We ran LDA (VWN) on epsilon-InAu3 (100) (film 9.4 angstroms in thickness) (remark: doubtful: it includes the strain energy of another functional's geometry) and found that its surface energy is 1.0 J/m^2.

When AlCuNi (110) (F-43m) (film 5.9 angstroms in thickness) is calculated with DFT (LDA) (remark: doubtful: it includes the strain energy of another functional's geometry), the surface energy is 1.6 J/m^2.

We ran PBE+D4 on the (110) surface of alpha-CsCl (Pm-3m) (14.1 Å film) (remark: doubtful: it includes the strain energy of another functional's geometry) and found that its surface energy is 0.2 J/m^2.

When ilmenite-type zinc metatitanate (0001) (R-3) (film 14.1 angstroms in thickness) is calculated with rigid-ion Morse (force field), the surface energy is 1.0 J/m^2.

We ran DFT (LDA) on the (100) surface of Zn3S2Se (Imm2) (3.8 Å film) and found that its surface energy is 0.5 J/m^2.

When GaRu2P (100) (P21) (film 4.8 angstroms in thickness) is calculated with LAK (remark: doubtful: it includes the strain energy of another functional's geometry), the surface energy is 1.2 J/m^2.

When the (110) surface of TiNiCu (I4mm) (11.1 Å film) is calculated with DFT-PBE, the surface energy is 1.7 J/m^2.

We ran DFT (LDA) on Si3CGe2 (100) (I-4m2) (film 5.4 angstroms in thickness) (remark: doubtful: it includes the strain energy of another functional's geometry) and found that its surface energy is 1.3 J/m^2.

When the (11-20) surface of ZrNb3C2N2 (P3m1) (4.6 Å film) is calculated with DFT (r2SCAN) (remark: doubtful: it includes the strain energy of another functional's geometry), the surface energy is 3.0 J/m^2.

We ran DFT-PBEsol on MnTi2Ca2O8 (110) (C2/m) (film 5.2 angstroms in thickness) and found that its surface energy is 1.0 J/m^2.

We ran PET-OMat-S (machine-learned potential) on orthorhombic molybdenum hemicarbide (010) (film 12.1 angstroms in thickness) and found that its surface energy is 2.9 J/m^2.

When the (001) surface of NaH (Fm-3m) (21.6 Å film) is calculated with DFT-PBEsol, the surface energy is 0.2 J/m^2.

We ran PET-OMAD-S (machine-learned potential) on InMo3Te3 (0001) (P63/m) (film 6.9 angstroms in thickness) and found that its surface energy is 0.9 J/m^2.

When Al (fcc, Fm-3m) is measured, the mean surface energy is 1.14 J/m². When the (110) surface plane of Al (aluminium) (film 11.4 angstroms in thickness) is calculated with vdW-DF-cx, the surface energy is 1.3 J/m^2.

We ran DFT-PBEsol on the (11-20) surface of InGaP2 (P3m1) (4.0 Å film) and found that its surface energy is 0.5 J/m^2.

When the (001) surface plane of Fe2Si (diiron silicide) (I4/mmm) (film 8.8 angstroms in thickness) is calculated with DFT-PBEsol, the surface energy is 3.2 J/m^2.

We ran SCAN on zinc-blende boron monophosphide (110) (film 9.5 angstroms in thickness) (remark: doubtful: it includes the strain energy of another functional's geometry) and found that its surface energy is 2.2 J/m^2.

When WZ aluminium arsenide (10-10) (film 10.4 angstroms in thickness) is calculated with DFT-PBEsol, the surface energy is 0.7 J/m^2.

In experiments on Mo (bcc, Im-3m), the mean surface energy is 2.2 J/m². We ran DFT-PBEsol on the (110) surface plane of Mo (molybdenum) (film 15.7 angstroms in thickness) (remark: doubtful: it includes the strain energy of another functional's geometry) and found that its surface energy is 3.2 J/m^2.

When SbBN2 (11-20) (R3m) (film 7.2 angstroms in thickness) is calculated with DFT-PBEsol (remark: doubtful: the cells may differ in a second way, such as a distortion that only some of them made, so their differences needn't come from the stated change), the surface energy is -1.6 J/m^2.

We ran MACE-MPA-0 (machine-learned potential) on CdSnTe2 (11-20) (R-3m) (film 4.5 angstroms in thickness) and found that its surface energy is 0.1 J/m^2.

When GaTlPAs (11-20) (P3m1) (film 10.2 angstroms in thickness) is calculated with DFT (LDA) (remark: doubtful: it includes the strain energy of another functional's geometry), the surface energy is 0.5 J/m^2.

When beta-AlGaO3 (100) (film 5.9 angstroms in thickness) is calculated with WC (remark: doubtful: it includes the strain energy of another functional's geometry), the surface energy is 0.9 J/m^2.

When ilmenite-type zinc metagermanate (11-20) (R-3) (film 7.5 angstroms in thickness) is calculated with DFT-PBEsol, the surface energy is 1.2 J/m^2.